Computed values

Within r2SCAN, hexagonal LaPt$_{3}$Al$_{2}$ (P6/mmm, #191) is found to have a lowest Γ-point phonon frequency excluding acoustic modes (imaginary reported as negative) of 12.28 1/cm. hexagonal Ti$_{2}$NiPdGa$_{2}$ (P-6m2, #187) (pressurized to 12 GPa) was studied in HSE06, where its lowest Γ-point phonon frequency excluding acoustic modes (imaginary reported as negative) equals 38.94 1/cm. Within PBEsol, triclinic SrCu$_{2}$SiS$_{3}$Se (P1, #1) is found to have a lowest Γ-point phonon frequency excluding acoustic modes (imaginary reported as negative) of 35.41 1/cm, a one-third of the trace of the high-frequency dielectric tensor of 7.076 and a mean long-wavelength refractive index of 2.660. Within PBEsol, orthorhombic In$_{2}$S$_{2}$Se (Immm, #71) is found to have a lowest Γ-point phonon frequency excluding acoustic modes (imaginary reported as negative) of -41.93 1/cm. Within SevenNet-0 (machine-learned potential), orthorhombic ScGaAl$_{3}$As$_{5}$ (Imm2, #44) is found to have a lowest Γ-point phonon frequency excluding acoustic modes (imaginary reported as negative) of 42.97 1/cm. Within PET-OMat-S (machine-learned potential), trigonal WTi$_{3}$N$_{4}$ (P3m1, #156) is found to have a lowest Γ-point phonon frequency excluding acoustic modes (imaginary reported as negative) of 62.14 1/cm. orthorhombic SiH$_{3}$I (Pmn2$_{1}$, #31) (pressurized to 3 GPa) was studied in HSE06+D3, where its lowest Γ-point phonon frequency excluding acoustic modes (imaginary reported as negative) equals 51.32 1/cm. trigonal Hg$_{2}$ZnSSe$_{2}$ (P3m1, #156) was studied in r2SCAN, where its lowest Γ-point phonon frequency excluding acoustic modes (imaginary reported as negative) equals 14.33 1/cm. Na2H2ClF3 (Pm) (+4.5% biaxial strain in the (001) plane, other dimensions held) was studied in HSE06, where its lowest Γ-point phonon frequency excluding acoustic modes (imaginary reported as negative) equals 53.53 1/cm. tetragonal Mo$_{2}$IrRh (P4/mmm, #123) (+2.4% biaxial strain parallel to (001)) was studied in PBEsol, where its lowest Γ-point phonon frequency excluding acoustic modes (imaginary reported as negative) equals 119.6 1/cm. Within MACE-MPA-0 (machine-learned potential), monoclinic Zn$_{7}$S$_{2}$Se$_{2}$Te$_{3}$ (C2/m, #12) is found to have a lowest Γ-point phonon frequency excluding acoustic modes (imaginary reported as negative) of -98.32 1/cm. Within HSE06, monoclinic Ni$_{2}$CuZn (C2/m, #12) (lattice parameters set to Ir$_{2}$CuZn values) (remark: doubtful) is found to have a lowest Γ-point phonon frequency excluding acoustic modes (imaginary reported as negative) of -153.6 1/cm.